Simulation summary

Q: What does HSE06 give for the Sc2SiSe (11-20) surface [R-3m, No. 166] (film 7.6 angstroms in thickness)?
A: The calculated band gap is 0.00 eV.